Calculated properties

| formula | symmetry | method | remark | enthalpy of mixing ΔH_mix from the P4/mmm end members RuRh2Ga3 and RuRh2In3 [meV atom⁻¹] |
|---|---|---|---|---|
| Ru2Rh4InGa5 | I4/mmm | LDA | doubtful: it includes the strain energy of another functional's geometry | 23.74 |